Compound  Symmetry  System  Method  Remark  Energy barrier [eV]
Al3Hf  I4/mmm, tetragonal  vacancy-mediated Hf self-diffusion jump, 3.92 Å jump with fractional vector 0, -1, 0, D022 structure  RPBE  not checked against measurements; may depend on the cell's size; another atom leaves its site on the way  3.77